Simulation summary

We ran DFT-r2SCAN on AgCrS2 (P63/mmc) and found that its stiffness matrix element C11 is 111 GPa, its stiffness matrix element C12 is 34.3 GPa, its stiffness matrix element C13 is 51.5 GPa, its stiffness matrix element C33 is 258 GPa and its stiffness matrix element C44 is 5.1 GPa. When C20H14F2O3 (P-1, no. 2) is calculated with r2SCAN+rVV10, the heat of formation is -0.22 eV/atom. We ran DFT-r2SCAN on TaMn2FeC (P4/mmm, no. 123) and found that its N(E_F) with SOC is 0.34 per eV per atom and its atomization energy per atom with SOC is 5.23 eV/atom. When Sc2Ti3Si4 (P21/c, no. 14) is calculated with DFT-r2SCAN, the Fermi-level DOS projected onto Sc 3d orbitals (per eV per Sc atom) is 0.77, the Fermi-level DOS projected onto Ti 3d orbitals (per eV per Ti atom) is 1.31 and the Fermi-level DOS projected onto Si 3p orbitals (per eV per Si atom) is 0.093.